Calculated properties

BiScO3 [R3m]
functional: DFT-r2SCAN
theoretical density: 6.83 g/cc
energy relative to competing phases: 47 meV per atom
cohesive energy (E_coh): 5.49 eV/atom

MgSc3Hf4N8 [R-3m]
functional: DFT-r2SCAN
spectral width of the transparent region above the lowest plasmon frequency: 0.91 eV
photon-energy span of the hyperbolic band: 0.00 eV
chroma C*: 67
L* colour parameter: 59
a* (redness/greenness): 53
yellowness (b*): 40

ordered Hf0.5Zr0.5Si [Amm2, No. 38]
functional: DFT-PBEsol
room-temperature resistivity: 12.2 micro-ohm cm

Ca2Ga2O5 [Ima2, No. 46]
functional: DFT-r2SCAN
theoretical density: 4.58 g/cc
energy relative to competing phases: 9 meV per atom
cohesive energy (E_coh): 5.30 eV/atom

TeO2 (tellurium dioxide) [Pna21, No. 33]
functional: r2SCAN+rVV10
theoretical density: 5.96 g/cc
energy relative to competing phases: 14 meV per atom
cohesive energy (E_coh): 3.84 eV/atom
measured: TeO2 (P41212): cohesive energy = 3.57 eV per atom (heats of formation); TeO2 (paratellurite, P41212): density = 6 g/cm³ (293 K)

cubic BZO
functional: r2SCAN, of the electrons alone, at long wavelengths
optical refractive index: 2.117
optical anisotropy Δn: 0.000

LiSi2P5 [C2/m], temperature: 300
functional: Boltzmann equation in r2SCAN+rVV10
r2SCAN BTE lattice thermal conductivity at room temperature, averaged over x, y and z: 13.96 W m-1 K-1

ZrRu2Zn [Fm-3m]
functional: DFT-r2SCAN
mean atomic volume: 15.3 Å^3/atom